Task: estimate the DFT-PBEsol result for In4ScAlN6 [No. 156].
Answer: volume 14.4 Å^3/atom

Q: What does GFN1-xTB (tight binding) give for ordered Si0.875Ge0.125 [No. 146]?
A: The volume is 20.3 Å^3/atom.